Computed values

* CsRb2LiF4 in Imm2: DFT-PBEsol isotropic shear modulus μ (Hill approximation) 10.72 GPa, aggregate Young's modulus Y (VRH) 28.59 GPa, ν (Hill average) 0.333, longitudinal sound speed in the polycrystalline material 3.262 km/s, transverse acoustic velocity vT in polycrystalline form 1.631 km/s
* trigonal N1 Sc2 in P3̄m1: SevenNet-l3i5 (machine-learned potential) isotropic shear modulus μ (Hill approximation) 50.44 GPa, aggregate Young's modulus Y (VRH) 131.2 GPa, c11 211.6 GPa, c12 99.55 GPa, c13 48.28 GPa, c33 183.7 GPa
* orthorhombic Rh1 Ta5 in Cmmm: PET-OMat-S (machine-learned potential) isotropic shear modulus μ (Hill approximation) 58.49 GPa, aggregate Young's modulus Y (VRH) 160.1 GPa, ν (Hill average) 0.368, longitudinal sound speed in the polycrystalline material 4.194 km/s, transverse acoustic velocity vT in polycrystalline form 1.914 km/s, Debye temperature from elastic constants 247.5 K
* CrB-type tantalum monoboride: PET-OMAD-S (machine-learned potential) isotropic shear modulus μ (Hill approximation) 198.7 GPa, aggregate Young's modulus Y (VRH) 477.4 GPa, ν (Hill average) 0.201, longitudinal sound speed in the polycrystalline material 6.091 km/s, transverse acoustic velocity vT in polycrystalline form 3.725 km/s, Debye temperature from elastic constants 548.6 K
* monoclinic Ge2 O3 in P2₁/c: MACE-MPA-0 (machine-learned potential) isotropic shear modulus μ (Hill approximation) 52.01 GPa, aggregate Young's modulus Y (VRH) 132.4 GPa, ν (Hill average) 0.273, longitudinal sound speed in the polycrystalline material 5.491 km/s, transverse acoustic velocity vT in polycrystalline form 3.067 km/s, Debye temperature from elastic constants 448.9 K
* tetragonal Al1 C1 Sc2 Ti1 in P4/mmm: MACE-MPA-0 (machine-learned potential) isotropic shear modulus μ (Hill approximation) 82.16 GPa, aggregate Young's modulus Y (VRH) 196.1 GPa, c11 199.7 GPa, c12 40.38 GPa, c13 61.59 GPa, c33 242.3 GPa
* HgZn3S3Te in R3m: Stillinger-Weber (force field) isotropic shear modulus μ (Hill approximation) 24.27 GPa, aggregate Young's modulus Y (VRH) 67.14 GPa, c11 143.7 GPa, c12 79.16 GPa, c13 79.23 GPa, c33 108.1 GPa
* SrAgSi in I-4m2: PET-MAD-S 1.6 (machine-learned potential) isotropic shear modulus μ (Hill approximation) 24.88 GPa, aggregate Young's modulus Y (VRH) 64.71 GPa, c11 83.93 GPa, c12 26.82 GPa, c13 44.67 GPa, c33 91.90 GPa
* orthorhombic Cu1 Pt2 Y2 in Immm: DFT-PBEsol isotropic shear modulus μ (Hill approximation) 35.94 GPa, aggregate Young's modulus Y (VRH) 98.54 GPa, free-carrier plasma energy averaged over all directions 3.474 eV, direction-averaged ρλ 19.65 10⁻¹⁶ Ω m², ν (Hill average) 0.371, longitudinal sound speed in the polycrystalline material 4.041 km/s
* tetragonal Ag2 F8 La1 Sc1 in I4/mmm: BLYP isotropic shear modulus μ (Hill approximation) 28.23 GPa, aggregate Young's modulus Y (VRH) 76.15 GPa, max. Γ phonon freq. (computed cell) 445.4 cm^-1, ν (Hill average) 0.348, longitudinal sound speed in the polycrystalline material 4.900 km/s, transverse acoustic velocity vT in polycrystalline form 2.363 km/s
* tetragonal Au1 La2 Li1 O2 Te2 in P4̄m2: MACE-MPA-0 (machine-learned potential) isotropic shear modulus μ (Hill approximation) 24.71 GPa, aggregate Young's modulus Y (VRH) 65.32 GPa, c11 112.6 GPa, c12 42.46 GPa, c13 43.35 GPa, c33 75.28 GPa
* KLiBe2Bi2 in P-3m1: PET-MAD-S 1.6 (machine-learned potential) isotropic shear modulus μ (Hill approximation) 20.55 GPa, aggregate Young's modulus Y (VRH) 50.74 GPa, c11 81.88 GPa, c12 18.29 GPa, c13 11.24 GPa, c33 50.51 GPa
* orthorhombic Hf3 In1 V2 in Cmmm: MACE-MPA-0 (machine-learned potential) isotropic shear modulus μ (Hill approximation) 42.38 GPa, aggregate Young's modulus Y (VRH) 111.5 GPa, ν (Hill average) 0.316, longitudinal sound speed in the polycrystalline material 3.812 km/s, transverse acoustic velocity vT in polycrystalline form 1.977 km/s, Debye temperature from elastic constants 246.0 K
* VMoIrAu in Pmmm: PET-OMat-S (machine-learned potential) isotropic shear modulus μ (Hill approximation) 127.8 GPa, aggregate Young's modulus Y (VRH) 325.0 GPa, ν (Hill average) 0.271, longitudinal sound speed in the polycrystalline material 5.243 km/s, transverse acoustic velocity vT in polycrystalline form 2.937 km/s, Debye temperature from elastic constants 394.4 K
* Hf4TeSe3 in C2: PET-OMat-S (machine-learned potential) isotropic shear modulus μ (Hill approximation) 68.86 GPa, aggregate Young's modulus Y (VRH) 174.6 GPa, max. Γ phonon freq. (computed cell) 223.4 cm^-1, energy relative to the composition-weighted average of HfSe and HfTe in their I41md forms 38.00 meV/atom, ν (Hill average) 0.268, longitudinal sound speed in the polycrystalline material 4.468 km/s
* orthorhombic Mo5 Ti3 in Fmmm: PET-MAD-S 1.6 (machine-learned potential) isotropic shear modulus μ (Hill approximation) 54.82 GPa, aggregate Young's modulus Y (VRH) 147.9 GPa, ν (Hill average) 0.349, longitudinal sound speed in the polycrystalline material 5.379 km/s, transverse acoustic velocity vT in polycrystalline form 2.591 km/s, Debye temperature from elastic constants 345.3 K
* orthorhombic Cd2 Mg2 S1 Se3 in Imm2: DFT-PBEsol isotropic shear modulus μ (Hill approximation) 38.55 GPa, aggregate Young's modulus Y (VRH) 97.94 GPa, max. Γ phonon freq. (computed cell) 240.7 cm^-1, energy relative to the composition-weighted average of MgCdS₂ and MgCdSe₂ in their I41/amd forms 8.848 meV/atom, ν (Hill average) 0.270, longitudinal sound speed in the polycrystalline material 4.746 km/s
* orthorhombic Cd1 Hg2 S6 Zn3 in Pmm2: Stillinger-Weber (force field) isotropic shear modulus μ (Hill approximation) 25.18 GPa, aggregate Young's modulus Y (VRH) 67.97 GPa, ν (Hill average) 0.350, longitudinal sound speed in the polycrystalline material 4.408 km/s, transverse acoustic velocity vT in polycrystalline form 2.119 km/s, Debye temperature from elastic constants 252.1 K
* orthorhombic In1 La3 Mg2 in Cmmm: DFT-PBEsol isotropic shear modulus μ (Hill approximation) 21.12 GPa, aggregate Young's modulus Y (VRH) 53.96 GPa, free-carrier plasma energy averaged over all directions 2.871 eV, direction-averaged ρλ 18.49 10⁻¹⁶ Ω m², ν (Hill average) 0.277, longitudinal sound speed in the polycrystalline material 3.561 km/s
* tetragonal Al2 Co3 Si1 in P4/mmm: PET-OMat-S (machine-learned potential) isotropic shear modulus μ (Hill approximation) 81.15 GPa, aggregate Young's modulus Y (VRH) 212.3 GPa, c11 259.6 GPa, c12 146.7 GPa, c13 159.3 GPa, c33 216.0 GPa
* monoclinic Cd2 P1 Sb3 Sn2 in C2: PET-OMat-S (machine-learned potential) isotropic shear modulus μ (Hill approximation) 18.62 GPa, aggregate Young's modulus Y (VRH) 48.06 GPa, ν (Hill average) 0.290, longitudinal sound speed in the polycrystalline material 3.445 km/s, transverse acoustic velocity vT in polycrystalline form 1.872 km/s, Debye temperature from elastic constants 192.8 K
* rhombohedral Ga1 In4 Mg1 O8 in R3m: MACE-MPA-0 (machine-learned potential) isotropic shear modulus μ (Hill approximation) 53.13 GPa, aggregate Young's modulus Y (VRH) 139.1 GPa, max. Γ phonon freq. (computed cell) 533.9 cm^-1, energy relative to the composition-weighted average of MgGa₅O₈ and MgIn₅O₈ in their F4̄3m forms 12.42 meV/atom, ν (Hill average) 0.309, longitudinal sound speed in the polycrystalline material 5.611 km/s
* Mg2CoZn2Ag in C2/m: PET-OMat-S (machine-learned potential) isotropic shear modulus μ (Hill approximation) 39.06 GPa, aggregate Young's modulus Y (VRH) 100.4 GPa, ν (Hill average) 0.285, longitudinal sound speed in the polycrystalline material 4.695 km/s, transverse acoustic velocity vT in polycrystalline form 2.575 km/s, Debye temperature from elastic constants 337.3 K
* cubic Ba6 Ge1 O2 Sn1 in Fm3̄m: DFT-PBEsol isotropic shear modulus μ (Hill approximation) 27.35 GPa, aggregate Young's modulus Y (VRH) 67.27 GPa, max. Γ phonon freq. (computed cell) 301.7 cm^-1, ν (Hill average) 0.230, longitudinal sound speed in the polycrystalline material 3.705 km/s, transverse acoustic velocity vT in polycrystalline form 2.194 km/s
* tetragonal Ba1 F1 Li1 S1 in P4/nmm: PET-MAD-S 1.6 (machine-learned potential) isotropic shear modulus μ (Hill approximation) 28.65 GPa, aggregate Young's modulus Y (VRH) 71.53 GPa, c11 100.2 GPa, c12 18.88 GPa, c13 33.00 GPa, c33 61.85 GPa
* KHClI in Pm: DFT-PBEsol isotropic shear modulus μ (Hill approximation) 2.68 GPa, aggregate Young's modulus Y (VRH) 7.03 GPa, ν (Hill average) 0.310, longitudinal sound speed in the polycrystalline material 2.042 km/s, transverse acoustic velocity vT in polycrystalline form 1.071 km/s
* trigonal C3 N3 Nb5 W1 in P3m1: PET-OMAD-S (machine-learned potential) isotropic shear modulus μ (Hill approximation) 168.8 GPa, aggregate Young's modulus Y (VRH) 427.8 GPa, c11 536.7 GPa, c12 205.2 GPa, c13 174.6 GPa, c33 573.5 GPa
* AuBiW2O8 in P-1: PET-MAD-S 1.6+D3(BJ) (machine-learned potential) isotropic shear modulus μ (Hill approximation) 38.93 GPa, aggregate Young's modulus Y (VRH) 102.5 GPa, ν (Hill average) 0.317, longitudinal sound speed in the polycrystalline material 3.994 km/s, transverse acoustic velocity vT in polycrystalline form 2.068 km/s, Debye temperature from elastic constants 288.0 K
* rhombohedral Ba1 O6 S2 Sr1 in R3̄: DFT-PBEsol isotropic shear modulus μ (Hill approximation) 14.09 GPa, aggregate Young's modulus Y (VRH) 38.53 GPa, c11 78.12 GPa, c12 39.70 GPa, c13 43.72 GPa, c33 46.20 GPa
* hexagonal Ge1 La2 Sn1 Zn2 in P6̄m2: MACE-MPA-0 (machine-learned potential) isotropic shear modulus μ (Hill approximation) 39.27 GPa, aggregate Young's modulus Y (VRH) 96.30 GPa, c11 130.2 GPa, c12 35.57 GPa, c13 38.47 GPa, c33 66.83 GPa
* tetragonal Al2 In1 Mg9 in P4/mmm: SevenNet-0 (machine-learned potential) isotropic shear modulus μ (Hill approximation) 8.69 GPa, aggregate Young's modulus Y (VRH) 24.37 GPa, c11 56.74 GPa, c12 33.50 GPa, c13 33.84 GPa, c33 54.45 GPa
* cubic Br6 Cs2 Ru1 in Fm3̄m: DFT-PBEsol isotropic shear modulus μ (Hill approximation) 6.20 GPa, aggregate Young's modulus Y (VRH) 15.86 GPa, c11 17.84 GPa, c12 8.93 GPa, c44 7.74 GPa, maximum site-projected spin moment 1.338 Bohr magnetons